{"compound": "NaAu3Zr2O6", "space_group": "C2/m", "method": "r2SCAN", "crystal density [g/cm³]": 8.32, "E_hull (compound itself excluded from the hull) [meV per atom]": 86, "cohesive energy Ec [eV per atom]": 5.40}
{"compound": "ZnIn(PO4)(SO4)", "space_group": "I-4m2", "method": "HSE06", "calculated smallest direct gap [eV]": 5.37}